Compound; Space group; System; Functional; Remark; Quadrupole coupling eQVzz/h of ⁹¹Zr [MHz]; Net spin on the atom (in its Voronoi cell) [electrons]
monoclinic ZrO2; P21/c; V_{Zr}, charge -1, spin 1/2, about C1 symmetry, nucleus: Zr with 7 O at 2.04 to 2.39 Å, 3.34 Å from the atom with the most spin; PBEsol on HSE06 geometries; the state is in doubt; -42.2; -0.001